DFT results

Compound  Case  Functional  Optical absorption coefficient α at 207 nm [per μm]  Theoretical maximum solar cell efficiency for a film 500 nm thick [%]  Independent-particle electronic dielectric constant  Abbe value  lab value
rock-salt nickel oxide  gap: HSE06, wavelength: 207, thickness: 500  r2SCAN+U with independent particles and HSE06's gap  145.42  0.0  4.78  25.0  electronic permittivity = 5.4